ScSi in I41/amd, (112) surface | r²SCAN | work function 4.04 eV
CsZnInAs$_2$ in I$\bar{4}$m2, no. 119 | HSE06, with r2SCAN's spin-orbit correction | calculated bandgap of the photodiode absorber 0.64 eV